Task: estimate the r2SCAN+SOC result for Se_S× (site 6 of 7) in ordered Cd0.875Hg0.125S0.875Se0.125 in #160 (48 atoms per supercell, pure elements as reference) (remark: doubtful: it includes the strain energy of another functional's geometry).
Answer: defect formation energy 0.15 eV

Task: estimate the optPBE-vdW result for As_Te (site 1 of 3) in Ba2AlTe4 in #11 (1 of 16 replaced) (remark: doubtful).
Answer: density of states within about 0.4 eV of the Fermi energy 0.210 states/eV per atom

Task: estimate the HSE06 result for CaPt3B in P-6m2.
Answer: density of states within about 0.4 eV of the Fermi energy 0.142 states/eV per atom

Q: What does PET-OMat-S (machine-learned potential) give for Au_Pd (5-fold site) in Sr3Pd4Sn7 in #2 (1 of 8 replaced)?
A: The substitution energy is 0.37 eV.

Q: What does HSEsol give for wolframite InTaO4?
A: The calculated direct band gap is 5.403 eV.

Task: estimate the LDA result for the (001) surface of AgCu in Cmmm (6.9 Å film).
Answer: calculated Eg 0.00 eV

Q: What does r²SCAN give for Pd_Zr in cubic ZrV2O7 in #205 (1 of 4 replaced)?
A: The substitution energy is 11.19 eV.

Task: estimate the LDA result for Ni in #225.
Answer: density of states within about 0.4 eV of the Fermi energy 1.511 states/eV per atom, electron spin polarization in an energy window around EF -62.10 % and highest spin magnetic moment among all atomic sites 0.646 Bohr magnetons
Experimentally, it has an ordered moment of 0.6 μB (fcc, for Ni, 0 K, neutron diffraction).

Q: What does HSE06 give for Hf3Zr3MnSn2 in #157?
A: The density of states within about 0.4 eV of the Fermi energy is 0.745 states/eV per atom.

Task: estimate the PBEsol result for La4CoCl5 in #12.
Answer: elastic-constant Debye temperature TD 154.1 K

Task: estimate the MS1 result for Ta3TiV4Si4 in #107.
Answer: density of states within about 0.4 eV of the Fermi energy 0.475 states/eV per atom

Task: estimate the HSE06 result for the (100) face of NiCu3 in #139 (5.3 Å thick) (remark: doubtful).
Answer: E_vac − EF 4.46 eV

Task: estimate the vdW-DF3-opt2 result for the (11-20) surface of MgTi2C in P63/mmc (7.7 Å film).
Answer: calculated Eg 0.00 eV

Task: estimate the optB86b-vdW result for TaPtSi in #11.
Answer: density of states within about 0.4 eV of the Fermi energy 0.325 states/eV per atom

Task: estimate the SG4 result for ε-Fe2N-type W2C.
Answer: density of states within about 0.4 eV of the Fermi energy 0.551 states/eV per atom

Q: What does PBEsol give for the (001) face of rock-salt NdP (8.7 Å thick) (remark: doubtful: the run may have ended in a false, metastable or unconverged electronic or spin state)?
A: The E_vac − EF is 3.79 eV.